DFT results

When a top Ti atom (originally bonded to 5 O) carrying 3 CH3COO (the surface has 3 H on its O atoms) on bare anatase TiO2(101) (1.55 nm² cell) is calculated with r2SCAN+rVV10 (remark: a state may be metastable), the Bader charge on Ti is 2.36 e, the total Bader charge of the ligands is -1.97 e, the outward shift of the Ti atom is 0.32 angstrom, the minimum bond length of the Ti atom to the surface is 1.90 angstrom and the remaining surface coordination of the Ti atom, ligands excluded is 4.
We ran r2SCAN+rVV10 on the titanium interstitial in 2H-molybdenum ditelluride and found that its Bader charge on Ti for defect charge state q = +2 is 1.26 e, its Bader charge on Ti for defect charge state q = 0 is 1.20 e, its Bader charge on Ti for defect charge state q = -1 is 1.27 e and its Bader charge on Ti for defect charge state q = -2 is 1.27 e.